Computed values

At the r²SCAN+rVV10 level, O4Sr2Ta (No. 139) shows a volume of 14.4 Å³/atom.
At the HSE06+D3 level, Cu3BSe3 (Pnma) shows a calculated least direct gap of 0.70 eV, a calculated band gap with spin-orbit coupling of 0.66 eV, a density of 5.88 g/cm³ and an energy above competing phases of 103 meV/atom.
At the HSE06 level, Ba4O7 (No. 99) shows a calculated least direct gap of 3.68 eV, a density of 5.59 g/cm³ and an energy above competing phases of -1 meV/atom.
According to r2SCAN, Hf3O20Sn7 (No. 10) has a shear modulus of 101 GPa and a Young's modulus of 262 GPa.